According to DFT (PBEsol), neutral aluminum on the antimony site (AlSb) (site 2 of 3) in Ga6AlAs4Sb3 (space group Cm, monoclinic) (pure-element reservoirs, 42-atom supercell) (remark: doubtful) has an energy of formation of 1.3 eV.

At the DFT (PBEsol) level, RuNi3SiGe (space group Pm, monoclinic) shows an average volume per atom of 12 Å^3/atom.

At the r2SCAN meta-GGA level, a (001) film of BaMgAg intermetallic (ca. 9 Å thick, in the ordered crystal's own setting, outermost Ba sites occupied by Sr) (remark: doubtful) shows a DOS within ~0.2 eV of EF of 0.644 states/eV per atom.

According to DFT-LDA, Pb substituting for Ga in Y4Cu2ZnGa (space group R-3m) (1 in 4) has a DOS within ~0.4 eV of EF of 0.853 states/eV per atom.

According to BEEF-vdW, zincblende Si0.5Ge0.5 has an average volume per atom of 22 Å^3/atom.

According to BEEF-vdW, the (110) surface of TiAu2Cu (space group P4/mmm) (6.3 Å film) has an electron work function of 4.6 eV.

According to rMS-RPBEl, a scandium substitutional on titanium (ScTi) in TiSn2S2Se4 (space group P-3m1, trigonal) (1-in-4 replacement) (remark: doubtful: it includes the strain energy of another functional's geometry) has an energy of substitution of -0.6 eV.

According to r2SCAN meta-GGA, Ta2Ti2Mo5 intermetallic (space group Fmm2, orthorhombic) has a Ta–neighbour distance averaged over the 14 closest atoms of 2.958 Å.

At the HSE12s level, a (010) slab of Fe3B (triiron boride) (space group Pnma, orthorhombic) (16.3 Å thin film) shows a net magnetic moment μ of 2.1 μ_B/atom.

According to r2SCAN meta-GGA, a (0001) slab of magnesium indium arsenide (MgIn2As2) (space group P63/mmc, hexagonal) (8.6 Å thin film) has a mean nearest-neighbour (NN) spacing of 2.737 Å, a film thickness measured between the outermost atomic centers of 5.774 Å and a minimum interatomic distance of 2.723 Å.

According to DFT (PBEsol), a (0001) film of gold antimonide (Au3Sb2) (roughly 8 Å in thickness, outermost Au sites occupied by Pt) has an electron work function of 4.7 eV.

At the r²SCANh level, ordered Sc0.25In0.5Al0.25N (space group Pm, monoclinic) shows a calculated E_gap of 2.3 eV.

According to LAK, a neutral aluminum monovacancy (VAl) (next to 4 P) in Al5NP4 (space group I-4, tetragonal) (pure-element reservoirs, 30-atom supercell) (remark: doubtful: it includes the strain energy of another functional's geometry) has an energy of formation of 5.2 eV.

According to HSE06 hybrid DFT, the ordered PbSe0.5Te0.5(010) surface (space group Pmn21, orthorhombic) (12.6 Å thin film) (remark: doubtful: the cell's symmetry or starting geometry may have kept it from a lower structure) has an ionization potential (IP) of 4.7 eV.

At the HSE06 hybrid DFT level, Au12CuIn3 (space group P4/mmm) shows a DOS within ~0.4 eV of EF of 0.267 states/eV per atom.

According to DFT (PBEsol), Sr2MgBiP (space group Cmc21) has an average electron effective mass of 0.13 mₑ.